{"compound": "Ti₆Ga₂N", "space_group": "P4/mmm", "system": "mercury substitutional on gallium, 1 out of 8", "method": "HSE06", "near-Fermi-level density of states (DOS, window half-width ≈ 0.4 eV) [states/eV per atom]": 0.648}
{"compound": "BaSr₂Ag₃O₆", "space_group": "C2/m", "method": "r²SCAN+rVV10", "near-Fermi-level density of states (DOS, window half-width ≈ 0.4 eV) [states/eV per atom]": 0.159}
{"compound": "YAuIn", "space_group": "P31m", "system": "neutral yttrium-site vacancy, 27 atoms per supercell", "method": "PBEsol", "near-Fermi-level density of states (DOS, window half-width ≈ 0.4 eV) [states/eV per atom]": 0.498}
{"compound": "Hf₇Nb₁₃MoW₇C₂₁", "space_group": "R3", "method": "rMS-RPBEl", "near-Fermi-level density of states (DOS, window half-width ≈ 0.4 eV) [states/eV per atom]": 0.331}
{"compound": "YScPt₂", "space_group": "P2₁/m", "system": "silver substitutional on platinum (10-fold site), 1 out of 16", "method": "optB86b-vdW", "near-Fermi-level density of states (DOS, window half-width ≈ 0.4 eV) [states/eV per atom]": 0.558}
{"compound": "TaRh", "space_group": "P4/nmm", "method": "LDA", "near-Fermi-level density of states (DOS, window half-width ≈ 0.4 eV) [states/eV per atom]": 0.855}
{"compound": "Hf₂AgS₄", "space_group": "Fd3̄m", "system": "gold substitutional on silver, 25% Au substitution", "method": "mBEEF", "near-Fermi-level density of states (DOS, window half-width ≈ 0.4 eV) [states/eV per atom]": 0.373}
{"compound": "MnIr₃Al₂", "space_group": "P4/mmm", "method": "PBEsol", "near-Fermi-level density of states (DOS, window half-width ≈ 0.4 eV) [states/eV per atom]": 0.417, "max. atomic spin moment m_s [μB]": 3.393}
{"compound": "LaScGa2", "space_group": "P4/mmm", "system": "neutral La vacancy, 32-atom cell", "method": "HSE06", "near-Fermi-level density of states (DOS, window half-width ≈ 0.4 eV) [states/eV per atom]": 0.458}
{"compound": "BaLa₄", "space_group": "I4/mmm", "method": "PBEsol", "near-Fermi-level density of states (DOS, window half-width ≈ 0.4 eV) [states/eV per atom]": 1.536}
{"compound": "Ca2Mg3Zn", "space_group": "R-3m", "method": "LDA", "near-Fermi-level density of states (DOS, window half-width ≈ 0.4 eV) [states/eV per atom]": 0.658}
{"compound": "MoMn₂Al", "space_group": "Fm3̄m", "system": "neutral molybdenum-site vacancy, 32 atoms per supercell", "method": "r2SCAN", "remark": "doubtful", "near-Fermi-level density of states (DOS, window half-width ≈ 0.4 eV) [states/eV per atom]": 0.558, "near-E_F spin polarization [%]": 1.66, "total magnetization of the cell [μB]": 46.91, "max. atomic spin moment m_s [μB]": 3.687}